Simulation summary

Task: estimate the MACE-MPA-0 (machine-learned potential) result for tetragonal ZrAl2CaO6 (P4/mmm, no. 123).
Answer: incompressibility 189 GPa

Task: estimate the PET-MAD-S 1.6 (machine-learned potential) result for CdZn7S7Se (P3m1).
Answer: incompressibility 70 GPa

Task: estimate the PET-OMat-S (machine-learned potential) result for tetragonal Al5PdLa (P4/mmm, no. 123).
Answer: incompressibility 79 GPa

Task: estimate the DFT-PBEsol result for NaLuSe2 (R-3m) (on the lattice of NaGdSe2).
Answer: incompressibility 33 GPa

Q: What does MACE-MPA-0 (machine-learned potential) give for trigonal CuNi2Ru3 (P3m1, no. 156)?
A: The incompressibility is 223 GPa.

Task: estimate the WC result for tetragonal Sr6CSeCl6 (P4/mmm, no. 123).
Answer: incompressibility 38 GPa

Q: What does SevenNet-0 (machine-learned potential) give for rhombohedral GaYCl6 (R-3, no. 148) (in the BiGaCl6 lattice)?
A: The incompressibility is 8 GPa.

Task: estimate the DFT-PBEsol result for MgZrRuRh (P-42m).
Answer: incompressibility 163 GPa

Q: What does DFT-r2SCAN give for tetragonal Pt5La2Si2 (P4/mmm, no. 123)?
A: The incompressibility is 138 GPa.

Task: estimate the MACE-MPA-0 (machine-learned potential) result for CuAgNi2Al2 (Amm2) (remark: doubtful: it relaxed to a cell whose proportions differ from the given one's by over 8%).
Answer: incompressibility 135 GPa

Task: estimate the N12 result for cubic TaZrK2S6 (Fm-3m, no. 225).
Answer: incompressibility 78 GPa

Task: estimate the DFT-PBEsol result for Hf2NbAl (Cmcm).
Answer: incompressibility 129 GPa